First-principles data

gaseous Re(NMe2), name: (dimethylamido)rhenium
functional: r2SCAN-D4//ωB97X-D3(BJ)
remark: not checked against measurements
VIE: 6.46 eV
EA_vert: 0.50 eV
EA (adiabatic): 0.67 eV

low-density a-InGaZnO4 (ρ = 4.75 g/cm³), Zn atom (neighbours O at 1.81, 1.83 and 2.15 Å; nearest metal Ga at 3.22 Å; 4.5 Å from the defect) at an O vacancy (charge +1; the missing O was bonded to 3 In and 1 Ga; nearest metals In at 2.3 Å, Ga at 2.3 Å, In at 2.4 Å, In at 2.5 Å and In at 3.6 Å)
functional: HSE06 on r2SCAN geometries
remark: a learned potential made the glass; this form is never the stable one in HSE06
spin-up minus spin-down s-electron count in the atomic PAW sphere: -0.002 electrons
p-orbital spin population in the atom's PAW sphere: -0.002 electrons
d contribution to the atomic spin moment inside the PAW sphere: 0.002 electrons

the gas-phase reaction CH3CH(CH3)NHCCH → CH3CHCH2 + CHCNH2
functional: r2SCAN+rVV10//PBE0-D3(BJ)
remark: the same calculation in ωB97M-V missed its lab check on main-group barriers
ΔH‡(298 K), single step: 248.0 kJ mol⁻¹

tungstenite (WS2) in No. 194, point defect Au(W)
functional: r2SCAN+rVV10
Bader charge of the Au atom in charge state +1: 0.29 e
Bader charge of the Au atom in charge state 0: 0.30 e
Bader charge of the Au atom in charge state -1: 0.15 e

gas-phase reaction MoO2(acac)2 → MoO(acac)2 + O, acac: acetylacetonato
functional: a collision-limit estimate on CCSD(T)//PBE0-D3(BJ)
remark: not checked against measurements; a ground state's spin is unsure
log10 of the upper-bound first-order rate constant (s⁻¹) in the high-pressure limit at 200 °C: -41.0
log10 of the upper-bound first-order rate constant (s⁻¹) in the high-pressure limit at 300 °C: -30.9
log10 of the upper-bound first-order rate constant (s⁻¹) in the high-pressure limit at 400 °C: -23.7

O-vacancy defect in a-In-Ga-Zn-O of metal composition In:Ga:Zn = 3:1:1 (atomic), site-averaged (3 sites), O site coordinated by 2 In + 1 Zn, E_F = E_CBM, reference ½O2
functional: HSE
remark: a learned potential made the glass; not checked against measurements; some of its traps are shallow in r2SCAN, and may ionise in a larger cell
E^f (q = 0): 3.01 eV

cluster of 2 Ru atoms on a single layer of 1T-HfS2, minimum-energy surface-parallel geometry
functional: r2SCAN+rVV10
shortest Ru-Ru distance in the cluster: 2.55 Å
min. distance to a surface sulfur atom: 2.28 Å
net Bader charge of the cluster: 0.24 e
total Hirshfeld spin moment of the cluster: 1.5 μB
adhesion energy of the cluster to the support, without cluster relaxation energy (positive = attractive): 5.91 eV

gaseous AlCl2(OtBu)
functional: PBE0-D3(BJ)
permanent electric dipole moment: 2.27 D
highest occupied molecular orbital (HOMO) energy: -8.49 eV
calculated E_LUMO − E_HOMO: 7.47 eV
zero-point vibrational energy: 340.1 kJ mol⁻¹
S°(298 K): 430 J/(mol K)
ω of the strongest IR band (harmonic): 1105 cm-1